Calculated properties

hydroxylated (001) surface of anatase TiO2 with 4.7 terminal OH groups per nm², Br atom (no bond to the surface; accepting 2 H bonds from O) of reacted HBr (split into Br (with no bond to the surface) and H (on O)), adsorbed at a surface density of 0.78 × 10¹⁴ per cm²
functional: HSE06 ΔSCF on r2SCAN+rVV10 geometries
remark: its lab check passed, but had no case like this; the real surface's full reconstruction is left out; other products may be lower
core-level Br 3d5/2 binding energy (from the vacuum level of the adsorbate-free surface, calibrated to one measured line): 72.78 eV